Simulation summary

the reaction Rh(EtCp)(cod)* → Rh(cyclo[C(CHCH3)CHCHCHCH])(cod)* + H* on Rh(111) precovered with 10.2 H per nm², 1.57 nm² cell, cod: 1,5-cyclooctadiene; harmonic transition-state theory on rev-vdW-DF2 (remark: this method missed its lab check on clean surfaces' barriers; may be too fast, as any rise to the separated fragments isn't counted); log10 of the forward rate constant in s⁻¹ (200 °C): 9.9; log10 of the forward rate constant in s⁻¹ (300 °C): 10.4; log10 of the forward rate constant in s⁻¹ (400 °C): 10.7
the reaction HCHO* → HCO* + H* on Ru(0001) precovered with 2.5 acac per nm², 1.59 nm² cell, acac: acetylacetonate; harmonic transition-state theory on RPBE//rev-vdW-DF2; log10 of the forward rate constant in s⁻¹ (200 °C): 10.2; log10 of the forward rate constant in s⁻¹ (300 °C): 10.8; log10 of the forward rate constant in s⁻¹ (400 °C): 11.2
CH$_3$CH$_2$OH* → CH$_3$CHOH* + H* step on iridium(111) carrying 2.5 preadsorbed N,N'-dimethylacetamidinate (Me-amd) ligands per nm², 1.61 nm² cell, Me-amd: N,N'-dimethylacetamidinate; harmonic transition-state theory on RPBE//rev-vdW-DF2; log10 of the forward rate constant in s⁻¹ (200 °C): 0.6; log10 of the forward rate constant in s⁻¹ (300 °C): 2.7; log10 of the forward rate constant in s⁻¹ (400 °C): 4.2; log10 of the backward rate constant in s⁻¹ (300 °C, per site at unit coverages): 7.4